Computed values

Crystal  Space group  Case  Theory  Remark  Defect formation energy [eV]
Al6 Co1 Ge2  P31m, trigonal  neutral Al antisite on the Ge site (AlGe), vs. pure elements, 27 atoms/cell  PBEsol  doubtful  0.31